DFT results

Within HSE, Si-site Bi in beta-N4Si3 (charge 0, spin 1/2, about Cs symmetry, nucleus: Bi with 4 N at 2.09 to 2.11 Å, part of the defect, 2.11 Å from the atom with the most spin) (remark: this charge is never the stable one; the isotropic part lacks core polarization) is found to have a principal ²⁰⁹Bi hyperfine value (smallest in size) of 24802 MHz, a principal ²⁰⁹Bi hyperfine value (middle in size) of 24882 MHz and a principal ²⁰⁹Bi hyperfine value (largest in size) of 24954 MHz. Bi on Si's site next to Te on Si's site in diamond cubic Si [Fd-3m] (charge 0, spin 1/2, about C3v symmetry, nucleus: Bi with 3 Si at 2.62 to 2.63 Å and 1 Te at 3.21 Å, part of the defect, 3.99 Å from the atom with the most spin) was studied in HSE (remark: probably depends on the cell's size; rough, as it's sensitive to the k-mesh; the isotropic part lacks core polarization), where its principal ²⁰⁹Bi hyperfine value (smallest in size) equals -54.0 MHz, its principal ²⁰⁹Bi hyperfine value (middle in size) equals -64.0 MHz and its principal ²⁰⁹Bi hyperfine value (largest in size) equals -64.0 MHz.